Calculated properties

We ran r2SCAN+rVV10 on the band of the C-H stretch of CH3 bonded to N (the lower in wavenumber of 2 such; one mode per cell) at the reacting site after the step SiMe3(NMe2) → SiMe3* + NMe2* on Ru(0001) covered by a quarter monolayer of hcp-hollow O in a (2×2) structure (cell area 1.0 nm²) (remark: the product may have lower forms) and found that its average interatomic distance in the bonds that stretch is 1.125 Å and its interatomic force constant along the bond axis, from the Cartesian Hessian is 21.8 eV/Å².
When the complex formed by a F-on-O substitution and a Zn-on-Sn substitution in tetragonal rutile SnO2 (charge 0, spin 1/2, about Cs symmetry, nucleus: Sn with 6 O at 2.03 to 2.09 Å, 4.8 Å from the atom with the most spin, mean of 2 alike) is calculated with r2SCAN on HSE06 geometries (remark: the isotropic part lacks core polarization), the isotropic ¹¹⁹Sn hyperfine coupling constant A_iso is 28.2 MHz and the anisotropic part (A∥ − a)/2 of the ¹¹⁹Sn hyperfine interaction is -0.95 MHz.
When the reaction P(SiH3)3(g) → P(SiH3)2* + SiH3* (dissociative adsorption; P(SiH3)2 goes to the Ge adatom and SiH3 to the Ge rest atom) at an adatom and the nearest rest atom (bare Ge and bare Ge) on 2×2 adatom structure of clean Ge(111) (1.66 nm² surface cell) is calculated with r2SCAN+rVV10 (remark: not checked against measurements), the E_ads before reaction (negative = bound) is -0.68 eV and the reaction energy relative to the separated reactants is -1.50 eV.
When the band of the antisymmetric N-C stretch of CH3 bonded to N (3 modes per cell) at the reacting site after the step O-H* + Hf(NMe2)4 → O-Hf(NMe2)3* + HNMe2 on hydroxylated MgO(111) with 13.1 bridging OH groups per nm² (cell area 0.9 nm²) is calculated with rev-vdW-DF2 (remark: such values missed their lab check in r2SCAN+rVV10; the product may have lower forms), the intensity-weighted harmonic frequency ΣI_iω_i/ΣI_i is 1138 cm^-1.
We ran LAK on r2SCAN geometries on an O atom (bonded to 3 In and 1 Zn; 3.84 Å from the defect) at an O vacancy holding one H (charge +1; as H on metal; the missing O was bonded to 3 In; nearest metals In at 2.1 Å, In at 2.2 Å, In at 2.9 Å, In at 3.7 Å and In at 3.7 Å) in a-InGaZnO (In:Ga:Zn = 4:1:1) (remark: such values missed their lab check; a learned potential made the glass) and found that its oxygen-17 quadrupolar coupling C_Q is -1.22 MHz.
We ran HSE06 on the complex formed by a missing Al atom and H in an interstitial position in θ-Al2O3 (S = 3/2 center of charge +1 and roughly Cs symmetry, on the Al site coordinated by 4 O at 1.77 Å on average) and found that its total spin population on the Al atoms is -0.06 electrons, its total spin population on the H atoms is 0.00 electrons and its total spin population on the O atoms is 3.06 electrons.
When the reaction Si-H + HCl → Si-Cl + H2 of one molecule with one Si-H bond in silicon (amorphous, hydrogenated, 10 at.% H, cell formula H12Si108) (Si–H bond of 1.5 Å selected to give a low product energy, with 1 H and 3 Si around the attacked Si and 1 Si on the leaving H) is calculated with rev-vdW-DF2 on r2SCAN+rVV10 geometries (remark: barely checked against measurements; a learned potential made the glass; probably about 0.2 eV too low, to judge by coupled cluster on molecules), the Ea (from the molecule's lowest state next to the bond) is 0.72 eV.
We ran HSE06 on r2SCAN geometries on Cl-doped GaN (P63mc, 6.25% of N sites substituted, 2.7×10²¹ cm⁻³) (periodically doped with neutral impurities, r2SCAN cell parameters from before doping, excluding SOC) (remark: not checked against measurements) and found that its calculated band gap Eg of the undoped host is 3.199 eV.
When the etch step (*NH)Si(CH3)3 + HF(g) → *NH2 + SiF(CH3)3(g) (HF breaking the last Si-N back bond) on single-silanol-terminated (101) surface of α-cristobalite SiO2 with a hydroxyl density of 4.9 nm⁻² (1.63 nm² surface cell) is calculated with HSE06-D3(BJ)//r2SCAN+rVV10 with a ωB97M-V cluster correction (remark: not checked against measurements; a proton is already shared or passed in the adsorbed state), the adsorption energy E_ads before reaction (negative = exothermic) is -0.69 eV.
We ran r2SCAN on an Si atom inserted into amorphous W64B20N16 (largest-void insertion with ionic relaxation, mean of the per-site values) (remark: a learned potential made the glass) and found that its atoms-in-molecules (AIM) charge on Si in its relaxed site is 0.56 e, its atoms-in-molecules (AIM) volume of Si at its stable site is 11.1 Å³, its magnetic moment on Si at its relaxed site is 0 μB and its distance from Si to its nearest neighbor at rest is 1.96 Å.
We ran r2SCAN+rVV10 on an isolated Fe atom adsorbed at the B-type ledge of Ag(111) (triangular microfacet geometry) and found that its energy at the lower step edge relative to the terrace is -0.694 eV.
When the complex formed by an Al-on-Zr substitution and a Sc-on-Zr substitution in baddeleyite (ZrO2) (charge -1, spin 1/2, about C1 symmetry, nucleus: Al with 6 O at 1.86 to 2.05 Å, part of the defect, 2.05 Å from the atom with the most spin) is calculated with DD-PBE0 on HSE06 geometries (remark: this charge is never the stable one; the isotropic part lacks core polarization), the isotropic component of the aluminum-27 hyperfine interaction is -18.6 MHz and the ²⁷Al anisotropic hyperfine constant b (A∥ = a + 2b) is 0.90 MHz.